Computed values

According to GGA-PBEsol, a neutral vacant F site in SrCuF4 (space group I4/mcm, tetragonal) (supercell of 24 atoms) has a M_tot per cell of 3 Bohr magnetons and a maximum site-projected spin moment of 0.657 Bohr magnetons. At the r²SCAN level, a neutral vacant F site in RbLiSnF6 (space group P312, trigonal) (supercell of 27 atoms) shows a M_tot per cell of 1 Bohr magnetons. According to GGA-PBEsol, Au at the W position in SrWO4 (space group C2/c, monoclinic) (1 out of 4) has a M_tot per cell of 3 Bohr magnetons and a maximum site-projected spin moment of 0.587 Bohr magnetons. At the r2SCAN+D3(BJ) level, Sr at the La position (site 2 of 2) in alpha-La2W2O9 (1 out of 4) shows a M_tot per cell of 1 Bohr magnetons and a maximum site-projected spin moment of 0.506 Bohr magnetons.